monoclinic YMgAuO3 (space group P21/m) by DFT (r2SCAN) -> density 7.21 g/cm³, energy above competing phases 130 meV/atom, cohesive energy 5.49 eV/atom
rhombohedral Mn2Rh2S5 (space group R3m) by r²SCAN+rVV10 -> density 5.05 g/cm³, energy above competing phases 32 meV/atom, cohesive energy 4.59 eV/atom